KNaLiPS4 (I-4, #82); DFT (r2SCAN); electron effective mass 0.84 m₀
RbSrRhF6 (Imma, #74); DFT (r2SCAN); electron effective mass 2.20 m₀
Cs3Ho2TmTe6 (C2/m, #12); r2SCAN+rVV10; electron effective mass 0.44 m₀
NaTlReBr6 (P-31c, #163); r2SCAN+rVV10; electron effective mass 5.20 m₀
Ba6Ni7F26 (Immm, #71); r2SCAN+U; electron effective mass 9.90 m₀
La3AgSiS7 (P6_3, #173); DFT (r2SCAN); electron effective mass 1.20 m₀
Ca2HgF6 (Immm, #71); DFT (r2SCAN); electron effective mass 0.73 m₀
Cr3Ti(PO4)6 (P1, #1); r2SCAN+U; electron effective mass 5.20 m₀
Ba7H12F2 (P-6); DFT (r2SCAN); electron effective mass 1.40 m₀
BaS3 (Aea2); r2SCAN+rVV10; electron effective mass 1.10 m₀
Ca3Al2As4 (C2/c, #15); DFT (r2SCAN); electron effective mass 0.94 m₀
Na2Cr2USe6 (C2/m, #12); DFT (r2SCAN); electron effective mass 1.10 m₀
Cs3La2PuTe6 (C2/m, #12); r2SCAN+rVV10; electron effective mass 21.00 m₀
K3CdZn2F9 (P-3m1, #164); DFT (r2SCAN); electron effective mass 0.48 m₀
RbLiMg2Cl6 (C2/c); r2SCAN+rVV10; electron effective mass 0.49 m₀
Ag3ClF4 (Cc, #9); DFT (r2SCAN); electron effective mass 2.00 m₀